{"compound": "BN", "space_group": "F-43m", "system": "Mg on B's site next to interstitial H, charge -1, spin 1/2, about C3v symmetry, nucleus: H with 3 B at 1.61 Å, 1 Mg at 1.67 Å and 3 N at 1.83 Å, part of the defect and with the most spin", "method": "r²SCAN on HSE06 geometries", "remark": "this charge is never the stable one", "isotropic hyperfine constant a of the ¹H nucleus [MHz]": 1332, "¹H anisotropic hyperfine constant b (A∥ = a + 2b) [MHz]": 1.76, "∫(ρ↑ − ρ↓) dV over the atom's Voronoi cell [electrons]": 0.499}